- orthorhombic O<sub>5</sub>Sm<sub>2</sub>Ti: r²SCAN principal EFG component V<sub>zz</sub> at the Ti site -4.93 ×10²¹ V/m², η of the EFG at Ti 0.13, size of the Ti NMR quadrupolar coupling C<sub>Q</sub> 29.4 MHz, position of the highest-frequency peak in the titanium NQR spectrum 6.29 MHz
- Sc3OsAl3Si2 in P-62m: r²SCAN mean atoms-in-molecules (AIM) basin volume for Sc 11.2 Å3, mean atoms-in-molecules (AIM) basin volume for Os 38.1 Å3, mean atoms-in-molecules (AIM) basin volume for Al 8.0 Å3, mean atoms-in-molecules (AIM) basin volume for Si 29.2 Å3
- Sb<sub>4</sub>SeY<sub>5</sub> in Immm: r²SCAN+rVV10 bare plasma frequency ω<sub>pl</sub> 3.16 eV, root-mean-square Fermi velocity 7.05 ×10⁵ m/s, ρ·λ 35.7 ×10⁻¹⁶ Ω m², lowest free-carrier plasma energy 2.94 eV, maximum plasma frequency 3.33 eV, resistivity–mean free path product along the best axis 32.9 ×10⁻¹⁶ Ω m²
- Li2CeYF8 in I-4: HSE calculated band-gap energy 4.9 eV
- Cd<sub>2</sub>Rb<sub>2</sub>S<sub>2</sub>Se in C2/m: r²SCAN+rVV10 electron effective mass at 25° from [101] 0.22 m0, electron effective mass along b 0.27 m0, electron effective mass at 8° from [10−1] 0.36 m0
- Pt5AgP in P4/mmm: r²SCAN electron occupation of the 5d subshell per platinum atom 9.0, band center ε_5d − E<sub>F</sub> of occupied Pt states -3.18 eV, electron occupation of the 4d subshell per silver atom 9.8, band center ε_4d − E<sub>F</sub> of occupied Ag states -4.14 eV, electron occupation of the 3p subshell per phosphorus atom 3.4, band center ε_3p − E<sub>F</sub> of occupied P states -6.38 eV
- ordered Sr<sub>0.5</sub>Ca<sub>0.5</sub>O<sub>2</sub> in C2: GW (G0W0@r²SCAN) calculated band-gap energy 6.3 eV
- Li<sub>2</sub>MnS<sub>4</sub>Sn in Pna2<sub>1</sub>: r²SCAN shifted to the HSE06 gap direct absorption edge (α = 1 μm⁻¹) 3.26 eV, calculated blueshift of the absorption onset from the bandgap 0.10 eV, direct absorption edge (α = 10 μm⁻¹) 3.56 eV, direct-transition absorption coefficient α(589 nm) 0.00 per μm, ideal solar cell efficiency η (thickness L = 0.5 μm, direct absorption) 2.6 %
- SSb<sub>2</sub>Te<sub>2</sub> in Pnma: r²SCAN with spin–orbit coupling E<sub>g</sub> (r2SCAN+SOC) 0.27 eV
- Y2Ni4ZnSn3 in P-4m2, 119Sn Mössbauer spectrum: r²SCAN average Mössbauer isomer shift (IS) referenced to CaSnO<sub>3</sub> or SnO<sub>2</sub> 1.62 mm/s
- K2TeS4 in C2/m: r²SCAN+rVV10 electron occupation of the 3p subshell per potassium atom 6.0, DOS-weighted average of E − E<sub>VBM</sub> over occupied K 3p states -13.53 eV, electron occupation of the 5s subshell per tellurium atom 1.9, DOS-weighted average of E − E<sub>VBM</sub> over occupied Te 5s states -10.55 eV, electron occupation of the 5p subshell per tellurium atom 3.7, DOS-weighted average of E − E<sub>VBM</sub> over occupied Te 5p states -2.81 eV
- Ir<sub>2</sub>LaSbSn in P4/nmm: r²SCAN bare plasma frequency ω<sub>pl</sub> 3.35 eV, root-mean-square Fermi velocity 5.04 ×10⁵ m/s, ρ·λ 22.7 ×10⁻¹⁶ Ω m², lowest free-carrier plasma energy 1.74 eV, maximum plasma frequency 3.91 eV, resistivity–mean free path product along the best axis 16.6 ×10⁻¹⁶ Ω m²